Calculated properties

- MoSi2, (001)-cut slab, ~8 Å thick, outermost Si replaced by Al: LDA density of states within about 0.2 eV of the Fermi level 0.740 states/eV per atom